Computed values

According to r2SCAN+rVV10, Bi2SnNa3 [P4/mmm, no. 123] has a volume of 27.0 Å³ per atom. At the r2SCAN+rVV10 level, the BiNdBr (211) surface [P4/nmm, no. 129] shows a surface energy of 0.40 J/m². At the r2SCAN meta-GGA level, Nb2Hf2Sr3KO12 [P-4m2, no. 115] shows a net magnetic moment of 0.00 μB per atom. At the DFT (PBEsol) level, Os4Tc4CN [P-6m2, no. 187] shows a net magnetic moment of 0.00 μB per atom.